DFT results

At the r²SCAN level, PdIn2 (Fm-3m) (remark: without LO-TO splitting) shows an ω_max(Γ) of 150 cm-1.
At the r²SCAN+rVV10 level, CoPdNi4 (P2/m) (remark: doubtful: the cells may be in different spin or electronic states, so their differences needn't come from the stated change) shows a total magnetic moment per atom of 0.90 Bohr magnetons per atom.
At the MGGAC level, Hf2PbGeO8 (Cmmm) shows a directionally averaged hole effective mass (harmonic mean) of 1.905 m_e.
According to r²SCAN, PtAg5 (P-6m2) has a density of states N(E) averaged over approximately EF ± 0.2 eV of 0.310 states/eV per atom, a Drude plasma energy ħω_p averaged over directions of 7.746 eV, an intraband plasma frequency ωp (E ∥ ab) of 8.498 eV, a ħω_p,c of 5.963 eV, a product of resistivity and electron mean free path, averaged over directions of 9.377 10⁻¹⁶ Ω m² and a ρλ perpendicular to the c-axis of 7.709 10⁻¹⁶ Ω m².